First-principles data

| Formula | Case | Method | Remark | Result |
|---|---|---|---|---|
| a-In-Ga-O (cation ratio In:Ga = 3:1) | O atom (bonded to 2 In and 1 Ga; 2.44 Å from the defect) (the higher in coupling of 2 such) at interstitial H (charge -1; as H on metal; nearest metals In at 2.0 Å, In at 2.1 Å, In at 2.1 Å, In at 2.4 Å and In at 4.0 Å) | LAK on r²SCAN geometries | such values missed their lab check; a learned potential made the glass; usually not the lowest form at this charge | ¹⁷O QCC (C_Q) 4.49 MHz |
| a-In-Ga-O (cation ratio In:Ga = 2:1) | O atom (bonded to 3 In and 1 Ga; 3.07 Å from the defect) at an O vacancy (charge 0; the missing O was bonded to 2 In and 1 Ga; nearest metals Ga at 1.6 Å, In at 1.9 Å, In at 2.6 Å, Ga at 3.1 Å and In at 3.6 Å) | LAK on r²SCAN geometries | such values missed their lab check; a learned potential made the glass | ¹⁷O QCC (C_Q) 4.09 MHz |
| a-Ga-Zn-O (cation ratio Ga:Zn = 1:2) | O atom (bonded to 1 Ga and 3 Zn at 1.88 to 2.20 Å), quenched, defect-free, sample ID 3 | r2SCAN | such values missed their lab check; a learned potential made the glass | ¹⁷O QCC (C_Q) 2.85 MHz; EFG tensor asymmetry 0.64 |
| a-In-Ga-O (cation ratio In:Ga = 1:5) | O atom (bonded to 1 In and 2 Ga; 2.63 Å from the defect) at interstitial H (charge +1; as a hydroxyl; nearest metals Ga at 2.3 Å, Ga at 2.5 Å, Ga at 2.7 Å, In at 2.9 Å and In at 3.1 Å) | LAK on r²SCAN geometries | such values missed their lab check; a learned potential made the glass; the sign means little, as η is near 1 | ¹⁷O QCC (C_Q) 3.89 MHz |